Within DFT-LDA, Mn2Ti2CSi2 [I4/mmm] is found to have a magnetic moment per atom of 0.24 μB/atom.

Within r²SCAN+rVV10, Mo3VSe8 [P-6m2] (remark: doubtful: it includes the strain energy of another functional's geometry) is found to have a formation energy from the elements of -0.77 eV/atom.

Within MACE-MPA-0 (machine-learned potential), Cd3Mg2SSe4 [R3m, No. 160] is found to have a formation energy from the elements of -0.88 eV/atom.

Within GLLB-SC, LiZnCdGaSe4 [I-4, No. 82] (+2.25% (110) biaxial strain) is found to have an orientationally averaged effective hole mass (harmonic average) of 0.415 m0.

PuSb (plutonium monoantimonide) [P6_3/mmc, No. 194] was studied in GGA-PBEsol, where its calculated band gap equals 0.00 eV.

Hf3ScGe4Sb4 [Fmm2] was studied in r2SCAN meta-GGA, where its near-Fermi-level density of states (DOS, window half-width ≈ 0.4 eV) equals 0.381 states/eV per atom.

HfSeS [P-3m1, No. 164] was studied in r²SCAN+D3(BJ), where its calculated lowest direct band-gap energy E_dir equals 1.325 eV.

TiSnPt2S8 [C2/m, No. 12] (uniaxial strain ε = +0.8% along [001]) was studied in r2SCAN meta-GGA, where its me* equals 0.41 m0.

Mn2Pt2PdNi [P4mm, No. 99] was studied in SCAN+rVV10, where its magnetic moment per atom equals 1.71 μB/atom.

Sc8Ru2ZnHg [I4/mmm, No. 139] was studied in GGA-PBEsol (remark: doubtful), where its near-Fermi-level density of states (DOS, window half-width ≈ 0.4 eV) equals 1.102 states/eV per atom.

C14N2H6TeSe [P1, No. 1] was studied in rVV10 (remark: doubtful: the cell isn't fully relaxed), where its orientationally averaged effective hole mass (harmonic average) equals 0.628 m0.

Within GGA-PBEsol, LiPd2In [Fm-3m, No. 225] is found to have a formation energy from the elements of -0.59 eV/atom.

CaTiF6 (calcium hexafluorotitanate) [Fm-3m, No. 225] was studied in r²SCAN-L, where its formation energy from the elements equals -3.76 eV/atom.

C25H23NO [C2] was studied in r²SCAN+D3(BJ) (remark: doubtful: it includes the strain energy of another functional's geometry), where its formation energy from the elements equals -0.09 eV/atom.

Within MACE-MPA-0+D3(BJ) (machine-learned potential), C38H52N2Se2 [P-1, No. 2] is found to have a mean atomic volume of 9.9 Å3/atom.

Ba2HfGeO6 [P4/mmm, No. 123] was studied in DFT-LDA, where its calculated lowest direct band-gap energy E_dir equals 1.774 eV.